First-principles data

[r2SCAN] FePS [Pmn21]: rms displacement of Fe along the a axis at 298 K = 0.059 Å, rms displacement u_rms of Fe along [010] at T = 298 K = 0.049 Å, √⟨u_c²⟩ of Fe at 298 K = 0.051 Å, rms displacement of P along the a axis at 298 K = 0.064 Å, rms displacement u_rms of P along [010] at T = 298 K = 0.055 Å, √⟨u_c²⟩ of P at 298 K = 0.058 Å